DFT results

AuSn (space group P2₁/m, monoclinic) / r²SCAN / elastic constant (C44): 16.0 GPa / elastic constant (C55): 18.7 GPa / elastic constant (C66): 32.7 GPa / elastic constant (C15): -6.8 GPa / elastic constant (C25): -4.5 GPa / elastic constant (C35): -8.0 GPa